First-principles data

Compound	Case	Theory	Remark	Result
c-BP	As replacing P	HSE06	-	only stable charge 0.00 e
cation-deficient wurtzite Zn₀.₆₇Mg₀.₃₃O with 2.08% of cation sites vacant to compensate Sc on 4.17% of cation sites	zero stress, single Zn₂₉Mg₁₆Sc₂O₄₈ SQS, monodomain state	r²SCAN+rVV10	not checked against measurements; functionals disagree widely	piezoelectric constant e33 1.89 C/m²
non-crystalline Ta₂O₅ with 4.7 surface OH groups per square nanometer	reaction O-H* + HfCp2Cl2 → O-Hf(C5H5)2Cl* + HCl (HfCp2Cl2 = dichlorobis(cyclopentadienyl)hafnium), supercell area of 1.27 nm²	r²SCAN+rVV10	one patch of a glass that a learned potential made; the slab has a lower form	length of the new Hf-O bond in the product 2.00 Å
extra H atom at an interstitial site near the amorphous Al₂O₃/amorphous SiO₂ interface	distance to interface 2 = 0.3 Å, in a-SiO₂, CN(O) = 1 at q = +1, CN(Al) = 1 at q = -1	HSE06	one site in one model; the H stays a proton, with its electrons on the stack's own atoms	net spin moment (charge state 0) 1 μB; length of the H atom's shortest bond, to O (charge state 0) 0.970 Å; intrinsic atomic orbital (IAO) charge of the H atom (charge state 0) 0.39 e; largest Hirshfeld spin of one atom, on Si (charge state 0) 0.63 μB